Simulation summary

A15 Cr3Ge by DFT-r2SCAN => D(E) averaged from about 0.4 eV below to about 0.4 eV above E_F 0.717 states/eV per atom
BaCoTe2O8 (C2/m) by r2SCAN+rVV10 => heat of formation -1.43 eV atom⁻¹
Pd8SbP2 (No. 12), (100) face, t_film = 7.1 Å by DFT (LDA) => calculated band gap E_g 0.00 eV
Nb2SbO7F (Cmmm) by SCAN+rVV10 => m_e* 0.35 m₀